1. Ti<sub>4</sub>LiNaO<sub>6</sub> (P-3m1, no. 164), superlattice, 2/2 stacking: SevenNet-l3i5 (machine-learned potential) atomic volume 10 Å^3/atom